compound & space group & case & method & remark & work function [eV] \\
\hline
MoGeSi & P4/nmm & (100) surface, 8.5 Å film & DFT-LDA & - & 5.0 \\
VW3Cr4 & P4/mmm & (110) slab, 4.2 Å thick & HSEsol & - & 4.8 \\
D019 WIr3 & - & (10-11) slab, 16.1 Å thick & DFT-LDA & - & 4.9 \\
Ti4VGa5 & P4/mmm & (110) slab, 5.8 Å thick & r2SCAN meta-GGA & doubtful & 4.1 \\
LaCoPdSb2 & P4/nmm & (110) slab, 6.8 Å thick & HSE06 hybrid DFT & - & 4.2 \\
Au3Ag2In & P2/m & (001) surface, 19.2 Å film & optB88-vdW & - & 4.7 \\
HfTaNiSi2 & C2/m & (010) slab, 5.7 Å thick & r2SCAN+rVV10 & - & 4.6 \\
HfZrMo & - & (100)-oriented slab, thickness of about 8 Å, with substitution of the outermost Zr by Ti & DFT (PBEsol) & - & 3.5 \\